## half-monolayer (2×1) phase of O in triply coordinated sites on Mo(110), C atom (bonded to 3 H and C; one of 2 alike) of intact adsorbed iPrOH, adsorbate coverage of 0.89 per nm²
r2SCAN ΔSCF on r2SCAN+rVV10 geometries results
remark: not checked against measurements
initial-state part of the C 1s shift (relative to C bonded to 3 H and C in gaseous iPrOH, a mean over 2 such atoms, after adding the adsorbate-free surface's work function): 1.42 eV

## (101)-oriented α-cristobalite SiO$_{2}$ with a single-silanol surface concentration of 4.9 × 10¹⁴ cm⁻², C atom (in C8H23OSb2Si2; bonded to 2 H, O and C) of the adsorbed product of the step O-Sb(OEt)2* + Sb(SiMe3)3 → O-Sb(OEt)(Sb(SiMe3)2)* + SiMe3(OEt) (earlier: Sb(OEt)3 binds at O-H and loses OEt as EtOH), adsorbate coverage of 0.61 per nm²
r2SCAN ΔSCF on r2SCAN+rVV10 geometries results
remark: not checked against measurements; the product may have lower forms
initial-state part of the C 1s shift (relative to C bonded to 2 H, O and C in gaseous Sb(OEt)3): 0.78 eV

## beta-gallium oxide, Li-C pair ($\mathrm{Li_{i}}$–$\mathrm{C_{O}}$), charge -1, on the O site with 4 Ga at 1.87 to 2.07 Å, atom: C with 4 Ga at 1.89 to 1.98 Å and 1 Li at 2.21 Å, part of the defect
r2SCAN ΔSCF results
remark: such values missed their lab check
initial-state contribution to the C 1s core-level shift relative to interstitial C in charge state +4: -10.11 eV

## pristine In$_{0.5}$Ga$_{0.5}$As (110) facet, C atom (bonded to O and 2 C; one of 2 alike) of intact adsorbed acetylacetone (enol), adsorbate coverage of 0.69 per nm²
r2SCAN ΔSCF on r2SCAN+rVV10 geometries results
remark: not checked against measurements; the alloy is an ordered stand-in
initial-state part of the C 1s shift (relative to C bonded to O and 2 C in gaseous Hacac, C-O 1.25 Å, C-C 1.43 to 1.50 Å): 1.65 eV